Computed values

| Formula | Symmetry | Case | Functional | Result |
|---|---|---|---|---|
| orthorhombic ordered Mg0.5Zn0.5O | Pmc2_1, orthorhombic | substitutional Ta impurity at the Mg site, alloy with ordered site occupancies | r²SCAN | Bader charge of the Ta atom (defect charge +3) 2.86 e |
| GaAl3P4 | P-43m | Ta on Al's site, an ordered alloy | r²SCAN | Bader charge of the Ta atom (defect charge +2) 1.76 e; Bader charge of the Ta atom (defect charge +1) 1.62 e; Bader charge of the Ta atom (defect charge 0) 1.42 e |